Task: estimate the r²SCAN result for Sr6YRh(BO3)6 [R-3, no. 148].
Answer: B–O nearest-neighbor distance 1.36 Å, Rh–O nearest-neighbor distance 2.06 Å, Y–O nearest-neighbor distance 2.27 Å and Sr–O nearest-neighbor distance 2.55 Å

Q: What does r2SCAN+rVV10 give for WMo2Te4Se2 [P3m1]?
A: The W–Se nearest-neighbor distance is 2.56 Å and the Mo–Te nearest-neighbor distance is 2.70 Å.

Q: What does r2SCAN+U give for SrCo6O11 [P63/mmc]?
A: The Co–O nearest-neighbor distance is 1.85 Å and the Sr–O nearest-neighbor distance is 2.67 Å.

Task: estimate the r²SCAN result for CaRh2B2 [Fddd, no. 70].
Answer: Rh–B nearest-neighbor distance 2.06 Å and Ca–B nearest-neighbor distance 2.99 Å

Q: What does r²SCAN give for FrY3F10 [Fm-3m, no. 225]?
A: The Y–F nearest-neighbor distance is 2.23 Å and the Fr–F nearest-neighbor distance is 2.89 Å.

Task: estimate the r2SCAN+U result for BaFeF6 [R-3m].
Answer: Fe–F nearest-neighbor distance 1.85 Å and Ba–F nearest-neighbor distance 2.80 Å

Task: estimate the r²SCAN result for Sr2ZnPdO5 [Cmc21].
Answer: Zn–O nearest-neighbor distance 1.87 Å, Pd–O nearest-neighbor distance 2.01 Å and Sr–O nearest-neighbor distance 2.44 Å

Q: What does r²SCAN give for EuAu2Al2 [P4/nmm]?
A: The Au–Al nearest-neighbor distance is 2.53 Å and the Eu–Au nearest-neighbor distance is 3.38 Å.

Q: What does r²SCAN give for stillwellite-type barium borophosphate?
A: The B–O nearest-neighbor distance is 1.44 Å, the P–O nearest-neighbor distance is 1.50 Å and the Ba–O nearest-neighbor distance is 2.68 Å.

Task: estimate the r²SCAN result for RbSc(SO4)2 [P-3m1, no. 164].
Answer: S–O nearest-neighbor distance 1.45 Å, Sc–O nearest-neighbor distance 2.07 Å and Rb–O nearest-neighbor distance 3.13 Å

Q: What does r2SCAN+rVV10 give for TlPbI3 [Cmcm]?
A: The Pb–I nearest-neighbor distance is 3.19 Å and the Tl–I nearest-neighbor distance is 3.45 Å.

Task: estimate the r²SCAN result for Sr2Pd3P3 [Immm].
Answer: nearest-neighbour P–P distance 2.26 Å, Pd–P nearest-neighbor distance 2.41 Å, Sr–Pd nearest-neighbor distance 3.14 Å and Sr–P nearest-neighbor distance 3.18 Å